{"formula": "rutile MgF₂", "sg": "P4₂/mnm", "case": "Si_F", "xc": "r2SCAN with HSE06 band edges", "remark": "the host's gap may be too narrow", "(0/+1) CTL above the VBM [eV]": 7.07, "(0/+1) CTL below the CBM [eV]": 2.40, "(−1/0) CTL above the VBM [eV]": 7.73, "(−1/0) CTL below the CBM [eV]": 1.74, "(−2/−1) CTL above the VBM [eV]": 8.37, "(−2/−1) CTL below the CBM [eV]": 1.10}
{"formula": "amorphous InGaZnO₄", "case": "O atom (bonded to 1 In, 2 Ga and 1 Zn; 2.93 Å from the defect) at an O vacancy (charge 0; the missing O was bonded to 1 In, 1 Ga and 1 Zn; nearest metals Zn at 1.7 Å, Ga at 1.7 Å, In at 2.5 Å, Ga at 2.6 Å and In at 2.9 Å)", "xc": "r2SCAN", "remark": "not checked against measurements; a learned potential made the glass; includes a lasting rearrangement of the glass; with the core hole its sign may differ", "O 1s BE shift (initial state only) vs. mean O BE of the defect-free film [eV]": -0.10, "O 1s BE shift (initial state only, same atom, defective minus pristine) [eV]": 0.10}
{"formula": "amorphous 2:2:1 indium-gallium-zinc oxide", "case": "Ga atom (neighbours O at 1.86, 1.87, 1.89 and 1.91 Å; nearest metal Ga at 2.85 Å; 2.8 Å from the defect) at interstitial H (charge +1; as a hydroxyl; nearest metals Ga at 2.4 Å, Zn at 2.5 Å, Ga at 2.5 Å, Ga at 2.8 Å and In at 2.9 Å)", "xc": "r2SCAN ΔSCF", "remark": "not checked against measurements; a learned potential made the glass; includes a lasting rearrangement of the glass; without the cell's charged background, about 0.2 eV higher per unit of positive charge", "Ga 2p core-level binding energy shift relative to the Ga average in the defect-free film [eV]": -0.11}
{"formula": "amorphous gallium zinc oxide with an atomic Ga:Zn ratio of 5:1", "case": "O atom (bonded to 2 Ga and 1 Zn; 3.14 Å from the defect) at an O vacancy (charge 0; the missing O was bonded to 3 Ga; nearest metals Ga at 1.5 Å, Ga at 1.9 Å, Ga at 2.5 Å, Ga at 3.1 Å and Ga at 3.5 Å)", "xc": "LAK on r2SCAN geometries", "remark": "such values missed their lab check; a learned potential made the glass", "NQCC C_Q for ¹⁷O [MHz]": 1.95}